AuBi3Ni (P2_1/m, monoclinic) by HSE06 hybrid DFT -> volume 24.7 Å³ per atom